DFT results

PBEsol gives the (100) surface of CeCoSb2 (P4/nmm) (8.6 Å film) (remark: doubtful) an average nearest-neighbor distance ⟨d$_{NN}$⟩ of 2.519 Å, a film thickness measured between the outermost atomic centers of 7.288 Å and a minimum distance between any two atoms of 2.265 Å. r²SCAN gives the Au$_{3}$AgZn$_{4}$ (11-20) surface (No. 166) (11.0 Å thin film) an average nearest-neighbor distance ⟨d$_{NN}$⟩ of 2.665 Å, a film thickness measured between the outermost atomic centers of 9.119 Å and a minimum distance between any two atoms of 2.625 Å. HSE06 gives the wolframite-type MgMoO$_{4}$ (0 1 0) surface (17.1 Å thin film) an average nearest-neighbor distance ⟨d$_{NN}$⟩ of 1.832 Å, a film thickness measured between the outermost atomic centers of 15.74 Å and a minimum distance between any two atoms of 1.745 Å. HSE06 predicts that the (010) surface of LaCuO3 (Pbcm) (12.6 Å film) has an average nearest-neighbor distance ⟨d$_{NN}$⟩ of 1.936 Å, a film thickness measured between the outermost atomic centers of 10.53 Å and a minimum distance between any two atoms of 1.790 Å. r²SCAN predicts that the (10-10) surface of Zr3PtCu2Al3 (P-62m) (22.7 Å film) has an average nearest-neighbor distance ⟨d$_{NN}$⟩ of 2.590 Å, a film thickness measured between the outermost atomic centers of 21.55 Å and a minimum distance between any two atoms of 2.466 Å. r²SCAN predicts that the (001) surface of ZrTaSi (I4/mmm) (7.3 Å film) has an average nearest-neighbor distance ⟨d$_{NN}$⟩ of 2.739 Å, a film thickness measured between the outermost atomic centers of 4.826 Å and a minimum distance between any two atoms of 2.718 Å. r²SCAN gives the TiNi$_{2}$Cu (1 1 0) surface (No. 123) (4.3 Å thin film) an average nearest-neighbor distance ⟨d$_{NN}$⟩ of 2.381 Å, a film thickness measured between the outermost atomic centers of 2.407 Å and a minimum distance between any two atoms of 2.368 Å. r²SCAN+D3(BJ) predicts that a 2D form of LaGeI (No. 164) (2L) has an average nearest-neighbor distance ⟨d$_{NN}$⟩ of 3.007 Å, a thickness d from the bottommost to the topmost atom of 20.02 Å and a mean interlayer distance of 11.70 Å. r²SCAN gives the (10-10) surface of PdNiF6 (R-3) (7.1 Å film) an average nearest-neighbor distance ⟨d$_{NN}$⟩ of 1.865 Å, a film thickness measured between the outermost atomic centers of 7.700 Å and a minimum distance between any two atoms of 1.723 Å. HSE06 gives thallium hexachloroplatinate(111) (Fm3̄m) (11.2 Å thick film) an average nearest-neighbor distance ⟨d$_{NN}$⟩ of 2.550 Å, a film thickness measured between the outermost atomic centers of 8.466 Å and a minimum distance between any two atoms of 2.315 Å. r²SCAN predicts that the (100) surface of CrIr2Rh (I-4m2) (5.6 Å film) has an average nearest-neighbor distance ⟨d$_{NN}$⟩ of 2.603 Å, a film thickness measured between the outermost atomic centers of 3.801 Å and a minimum distance between any two atoms of 2.564 Å. r²SCAN gives the (10-10) surface of La2PtAs2 (P63/mmc) (3.8 Å film) an average nearest-neighbor distance ⟨d$_{NN}$⟩ of 2.708 Å, a film thickness measured between the outermost atomic centers of 1.968 Å and a minimum distance between any two atoms of 2.449 Å. r²SCAN gives the YbIr (1 1 0) surface (No. 221) (11.6 Å thin film) an average nearest-neighbor distance ⟨d$_{NN}$⟩ of 2.850 Å, a film thickness measured between the outermost atomic centers of 9.709 Å and a minimum distance between any two atoms of 2.763 Å. HSE06 gives the ZnAlPS (11-20) surface (No. 160) (13.4 Å thin film) an average nearest-neighbor distance ⟨d$_{NN}$⟩ of 2.308 Å, a film thickness measured between the outermost atomic centers of 12.01 Å and a minimum distance between any two atoms of 2.227 Å. HSE06 gives the (010) surface of SrTaF7 (P21/m) (3.6 Å film) an average nearest-neighbor distance ⟨d$_{NN}$⟩ of 2.008 Å, a film thickness measured between the outermost atomic centers of 3.172 Å and a minimum distance between any two atoms of 1.866 Å. HSE06 gives the Rb$_{2}$N$_{3}$I (1 0 0) surface (No. 127) (12.4 Å thin film) an average nearest-neighbor distance ⟨d$_{NN}$⟩ of 2.228 Å, a film thickness measured between the outermost atomic centers of 10.74 Å and a minimum distance between any two atoms of 1.160 Å. r²SCAN gives the Pt$_{4}$Cu (1 0 1) surface (No. 87) (9.8 Å thin film) an average nearest-neighbor distance ⟨d$_{NN}$⟩ of 2.610 Å, a film thickness measured between the outermost atomic centers of 8.768 Å and a minimum distance between any two atoms of 2.546 Å. r²SCAN predicts that the CsO$_{3}$Cl (11-20) surface (No. 160) (12.7 Å thin film) has an average nearest-neighbor distance ⟨d$_{NN}$⟩ of 1.824 Å, a film thickness measured between the outermost atomic centers of 11.82 Å and a minimum distance between any two atoms of 1.483 Å. r²SCAN predicts that the (0001) surface of Cu3In2 (P-3m1) (5.4 Å film) has an average nearest-neighbor distance ⟨d$_{NN}$⟩ of 2.565 Å, a film thickness measured between the outermost atomic centers of 3.797 Å and a minimum distance between any two atoms of 2.540 Å. r²SCAN gives the Pt$_{5}$Al (1 1 0) surface (No. 123) (5.9 Å thin film) an average nearest-neighbor distance ⟨d$_{NN}$⟩ of 2.606 Å, a film thickness measured between the outermost atomic centers of 4.393 Å and a minimum distance between any two atoms of 2.511 Å. r²SCAN gives the Sc$_{2}$C (10-10) surface (No. 164) (14.2 Å thin film) an average nearest-neighbor distance ⟨d$_{NN}$⟩ of 2.237 Å, a film thickness measured between the outermost atomic centers of 12.93 Å and a minimum distance between any two atoms of 2.154 Å. r²SCAN predicts that the MgPdAu$_{6}$ (1 1 0) surface (No. 69) (4.7 Å thin film) has an average nearest-neighbor distance ⟨d$_{NN}$⟩ of 2.810 Å, a film thickness measured between the outermost atomic centers of 2.562 Å and a minimum distance between any two atoms of 2.716 Å. PBEsol predicts that the MnNi$_{3}$ (1 0 0) surface (No. 139) (3.5 Å thin film) (remark: not the ground state) has an average nearest-neighbor distance ⟨d$_{NN}$⟩ of 2.375 Å, a film thickness measured between the outermost atomic centers of 2.346 Å and a minimum distance between any two atoms of 2.348 Å. PBEsol gives the (001) surface of VGa2Al8 (P-1) (6.9 Å film) an average nearest-neighbor distance ⟨d$_{NN}$⟩ of 2.707 Å, a film thickness measured between the outermost atomic centers of 5.989 Å and a minimum distance between any two atoms of 2.689 Å. r²SCAN gives the (001) surface of PdGa (P213) (12.2 Å film) an average nearest-neighbor distance ⟨d$_{NN}$⟩ of 2.546 Å, a film thickness measured between the outermost atomic centers of 10.43 Å and a minimum distance between any two atoms of 2.510 Å. PBEsol gives barium nickelate(112̄0) (P6₃mc) (5.6 Å thick film) an average nearest-neighbor distance ⟨d$_{NN}$⟩ of 1.998 Å, a film thickness measured between the outermost atomic centers of 4.749 Å and a minimum distance between any two atoms of 1.816 Å. r²SCAN gives the Sc$_{3}$ZnGa$_{3}$Ge$_{2}$ (10-10) surface (No. 189) (11.8 Å thin film) an average nearest-neighbor distance ⟨d$_{NN}$⟩ of 2.620 Å, a film thickness measured between the outermost atomic centers of 10.24 Å and a minimum distance between any two atoms of 2.506 Å. r²SCAN gives the TaNb$_{9}$ (1 1 0) surface (No. 123) (9.2 Å thin film) an average nearest-neighbor distance ⟨d$_{NN}$⟩ of 2.757 Å, a film thickness measured between the outermost atomic centers of 6.854 Å and a minimum distance between any two atoms of 2.727 Å. r²SCAN predicts that the Zr$_{2}$Sn (1 0 1) surface (No. 140) (10.9 Å thin film) has an average nearest-neighbor distance ⟨d$_{NN}$⟩ of 2.934 Å, a film thickness measured between the outermost atomic centers of 9.469 Å and a minimum distance between any two atoms of 2.899 Å. r²SCAN gives the (100) surface of CrSnO4 (I-4m2) (3.8 Å film) an average nearest-neighbor distance ⟨d$_{NN}$⟩ of 1.864 Å, a film thickness measured between the outermost atomic centers of 3.542 Å and a minimum distance between any two atoms of 1.700 Å. r²SCAN predicts that the (11-20) surface of FePt2 (P63/mmc) (8.6 Å film) has an average nearest-neighbor distance ⟨d$_{NN}$⟩ of 2.549 Å, a film thickness measured between the outermost atomic centers of 6.524 Å and a minimum distance between any two atoms of 2.468 Å. r²SCAN+D3(BJ) gives a sheet of W5S7Se3 (Cm) (1 layer) an average nearest-neighbor distance ⟨d$_{NN}$⟩ of 2.427 Å, a thickness d from the bottommost to the topmost atom of 3.458 Å, a lattice constant a of 3.210 Å and a unit cell dimension b of 27.75 Å.